tetragonal Sn6Pd4La (I-42m, #121); PBEsol; formation energy: -0.55 eV/atom
MgCuAs (P63mc); PET-OMAD-S (machine-learned potential); formation energy: -0.34 eV/atom
rhombohedral MnK2GeF6 (R-3, #148); PBEsol; formation energy: -2.42 eV/atom
orthorhombic ordered Pt2Al0.5Ga0.5 (Pmc2_1, #26); HSE06 (remark: doubtful: it includes the strain energy of another functional's geometry); formation energy: -0.80 eV/atom
Ti2TaNbRu2Al10 (I4/mmm); PBEsol+SOC; formation energy: -0.31 eV/atom
monoclinic GaNi2La2 (C2/c, #15); r²SCAN+rVV10; formation energy: -0.47 eV/atom
trigonal Ru2MgCaO6 (P312, #149); PBEsol (remark: not the ground state); formation energy: -1.74 eV/atom
cubic CoUBa2O6 (Fm-3m, #225); PBEsol; formation energy: -2.67 eV/atom
monoclinic ordered Ba0.75Sr0.25PtTe (C2/m, #12); PBEsol; formation energy: -1.11 eV/atom
monoclinic CuAgBa2 (P2_1/m, #11); r2SCAN; formation energy: -0.11 eV/atom
orthorhombic LaSrNSe (Pca2_1, #29); PET-OMat-S (machine-learned potential); formation energy: -1.62 eV/atom
tetragonal AlGaBa (P4/nmm, #129); PBEsol+D3(BJ) (remark: doubtful: it includes the strain energy of another functional's geometry); formation energy: -0.42 eV/atom
triclinic PbSnRb2KCl8 (P-1, #2); r2SCAN; formation energy: -1.64 eV/atom
Hf3Ti3CuTe2 (P-62m); PBEsol; formation energy: -0.36 eV/atom
hexagonal Sc2Se (P6_3/mmc, #194); SOGGA (remark: doubtful: it includes the strain energy of another functional's geometry); formation energy: -1.00 eV/atom
tetragonal Ga2ZnMgSr (I-4m2, #119); r2SCAN; formation energy: -0.40 eV/atom
orthorhombic ZnBeSe2 (Pmc2_1, #26); mBEEF; formation energy: -0.79 eV/atom
tetragonal Cu4Ni (I4/mmm, #139); r2SCAN; formation energy: 0.02 eV/atom
tetragonal Ni3CoRh12 (P4/mmm, #123); HSE06; formation energy: -0.06 eV/atom
monoclinic Ga2Cs2As2O (C2/m, #12); OFR2; formation energy: -0.92 eV/atom
rhombohedral MnPbZnMgO6 (R3, #146); PBEsol; formation energy: -1.63 eV/atom
TaTiNi10 (C2/m); SevenNet-0 (machine-learned potential); formation energy: -0.30 eV/atom
HfPtSe3Te (C2/m), sheet, 1 layer; MS-B86bl (remark: doubtful: it includes the strain energy of another functional's geometry); formation energy: -0.74 eV/atom
orthorhombic Cu5Pd (Cmmm, #65); r²SCAN+SOC (remark: doubtful: it includes the strain energy of another functional's geometry); formation energy: -0.07 eV/atom